DFT (r2SCAN) gives NaLiTmTl$_{5}$ [P4/mmm] an energy of formation of -0.17 eV per atom.